cesium potassium mercury antimonide Cs2K2HgSb2 (No. 166), substitutional thallium impurity at the mercury site (Tl(Hg)), 1 in 4 | HSE06 | theoretical widest gap near the Fermi level: 0.824 eV | net spin moment of the cell: 1 μB | largest spin moment on one atom: 0.039 μB